Formula, Case, Functional, Remark, "Closest N···H contact, N of the molecule to H of an inhibitor [Å]", "z(Hf, precursor) − z(top heavy atom, undisturbed layer) [Å]", net Bader charge on the adsorbed molecule [e]
bare TiN(100), "tetrakis(dimethylamido)hafnium adsorbed on a full inhibitor layer of 3-hexyne (bound by hexyne → C6H9* + ½ H2; 2.8 per nm²), 1.78 nm² cell", r²SCAN+rVV10, its electronic state is in doubt, 2.55, 2.1, 0.01